Simulation summary

## CuIn (R-3m), at 5 GPa
PBE results
density of states N(E) averaged over approximately E_F ± 0.2 eV: 0.357 states/eV per atom
mean magnitude of the group velocity on the Fermi surface: 12.06 10⁵ m/s

## GdNi2Si2 (I4/mmm)
PBEsol results
density of states N(E) averaged over approximately E_F ± 0.2 eV: 0.668 states/eV per atom
spin polarisation near the Fermi level: -11.97 %
highest spin moment of any atom: 6.812 Bohr magnetons

## NbMoN2 (P63/mmc), +3% biaxial strain in the (0001) plane
WC results
density of states N(E) averaged over approximately E_F ± 0.2 eV: 0.374 states/eV per atom

## AlMn2Sb (P2_1)
PBE results
density of states N(E) averaged over approximately E_F ± 0.2 eV: 0.511 states/eV per atom
spin polarisation near the Fermi level: -42.50 %
highest spin moment of any atom: 2.346 Bohr magnetons

## GeNiPt (I-4m2), -2.25% (001) biaxial strain, out-of-plane dimension fixed
PBE results
density of states N(E) averaged over approximately E_F ± 0.2 eV: 0.314 states/eV per atom
mean magnitude of the group velocity on the Fermi surface: 8.594 10⁵ m/s
total energy per atom referenced to zero strain: 19.27 meV/atom
average in-plane stress (tensile positive): -9.134 GPa

## NbO5W (Amm2)
PBEsol results
density of states N(E) averaged over approximately E_F ± 0.2 eV: 0.437 states/eV per atom

## Ge5Sn3 (P3m1), +2.25% uniaxial deformation along [11-20], cell otherwise fixed
PBEsol results
density of states N(E) averaged over approximately E_F ± 0.2 eV: 0.150 states/eV per atom
total energy per atom referenced to zero strain: 3.174 meV/atom
uniaxial stress σ (positive in tension): 1.859 GPa

## TiH2 (titanium hydride) (I4/mmm), at the lattice parameters of ZrH2
PBEsol results
density of states N(E) averaged over approximately E_F ± 0.2 eV: 0.445 states/eV per atom
mean magnitude of the group velocity on the Fermi surface: 2.184 10⁵ m/s
isotropically averaged Drude plasma energy: 2.581 eV
bare in-plane plasma frequency ω_p,ab: 2.505 eV
c-axis Drude plasma frequency: 2.728 eV
⟨ρλ⟩ (orientational average): 20.70 10⁻¹⁶ Ω m²

## Si4TaTi2Zr (Cmmm), -2.25% equibiaxial strain in (001)
LDA results
density of states N(E) averaged over approximately E_F ± 0.2 eV: 0.540 states/eV per atom

## FePt (Pm-3m)
PBE+SOC results
remark: not the ground state
density of states N(E) averaged over approximately E_F ± 0.2 eV: 1.386 states/eV per atom
mean magnitude of the group velocity on the Fermi surface: 2.583 10⁵ m/s
highest spin moment of any atom: 3.009 Bohr magnetons
experiment: FePt (chemically ordered): ordered moment = 2.8 μB (for Fe, neutron diffraction)

## WC (P63mc)
PBE results
density of states N(E) averaged over approximately E_F ± 0.2 eV: 0.246 states/eV per atom
mean magnitude of the group velocity on the Fermi surface: 3.398 10⁵ m/s

## CrNi4 (I4/m), at the lattice parameters of NbNi4
LDA results
density of states N(E) averaged over approximately E_F ± 0.2 eV: 1.404 states/eV per atom
highest spin moment of any atom: 0.000 Bohr magnetons

## HgSnZn2 (F-43m), under 4 GPa pressure
WC results
remark: doubtful
density of states N(E) averaged over approximately E_F ± 0.2 eV: 0.358 states/eV per atom

## Zn4CI4 (I4/mmm)
r2SCAN results
remark: doubtful
density of states N(E) averaged over approximately E_F ± 0.2 eV: 0.252 states/eV per atom

## Mn3NZn (Pm-3m), at the lattice parameters of Ni3ZnN
PBE results
density of states N(E) averaged over approximately E_F ± 0.2 eV: 0.807 states/eV per atom
spin polarisation near the Fermi level: -21.00 %
highest spin moment of any atom: 1.390 Bohr magnetons
experiment: unstrained Mn3NZn (cubic, Pm-3m): ordered moment = 0.617 μB (for Mn, 4.2 K, Mn I site)

## Ge3MoSi3W2 (I4mm), +2% (001) biaxial strain, out-of-plane dimension fixed
r2SCAN results
remark: doubtful: the average over energy may be far from the value at the Fermi level itself, and can even change the other way
density of states N(E) averaged over approximately E_F ± 0.2 eV: 0.121 states/eV per atom

## TiNbRu4RhAl3 (Amm2)
PBEsol results
density of states N(E) averaged over approximately E_F ± 0.2 eV: 0.400 states/eV per atom

## Ge2Si2Ti3Zr (Pmm2), under 8 GPa pressure
PBE results
density of states N(E) averaged over approximately E_F ± 0.2 eV: 0.558 states/eV per atom

## GeSi (I-4m2)
rVV10 results
density of states N(E) averaged over approximately E_F ± 0.2 eV: 0.379 states/eV per atom
mean magnitude of the group velocity on the Fermi surface: 13.10 10⁵ m/s

## C2Ti3 MXene (P6_3/mmc)
PBEsol results
remark: doubtful
density of states N(E) averaged over approximately E_F ± 0.2 eV: 0.290 states/eV per atom

## Cu3MgO4 (Amm2)
LDA+U results
density of states N(E) averaged over approximately E_F ± 0.2 eV: 0.339 states/eV per atom
spin polarisation near the Fermi level: -78.58 %
highest spin moment of any atom: 0.698 Bohr magnetons

## Cr2HfW2Zr (Imm2), +1.6% uniaxial deformation along [010], cell otherwise fixed
PBE results
density of states N(E) averaged over approximately E_F ± 0.2 eV: 0.532 states/eV per atom

## PbSi4CGe4 (Imm2)
PBE results
density of states N(E) averaged over approximately E_F ± 0.2 eV: 0.141 states/eV per atom

## GeSiCSn (P-4m2)
LDA results
density of states N(E) averaged over approximately E_F ± 0.2 eV: 0.206 states/eV per atom

## ReS2Se2Sn (P3m1)
PBEsol results
density of states N(E) averaged over approximately E_F ± 0.2 eV: 0.512 states/eV per atom

## InLa3O (Pm-3m), at the lattice parameters of Pr3InO
WC results
density of states N(E) averaged over approximately E_F ± 0.2 eV: 0.587 states/eV per atom

## Co2Sc (Fd-3m)
r2SCAN results
density of states N(E) averaged over approximately E_F ± 0.2 eV: 0.968 states/eV per atom
spin polarisation near the Fermi level: -59.05 %
highest spin moment of any atom: 1.526 Bohr magnetons

## AlBi2Ga (P3m1), [0001] axis strained uniaxially by -4.5%
PW91 results
density of states N(E) averaged over approximately E_F ± 0.2 eV: 0.061 states/eV per atom

## moncheite (platinum ditelluride)
LDA results
density of states N(E) averaged over approximately E_F ± 0.2 eV: 0.422 states/eV per atom

## rutile VO2 (P42/mnm)
PBEsol results
density of states N(E) averaged over approximately E_F ± 0.2 eV: 0.504 states/eV per atom
spin polarisation near the Fermi level: 82.56 %
modulus of rigidity (Hill average): 119.1 GPa
VRH Young's modulus: 308.1 GPa
single-crystal elastic constant C11: 328.6 GPa
single-crystal elastic constant C12: 243.6 GPa

## Mo2W3 (C2/m), at the lattice parameters of Nb2W3
PBE results
density of states N(E) averaged over approximately E_F ± 0.2 eV: 0.507 states/eV per atom

## Mo3S8Ta, sheet
GFN1-xTB (tight binding) results
density of states N(E) averaged over approximately E_F ± 0.2 eV: 0.626 states/eV per atom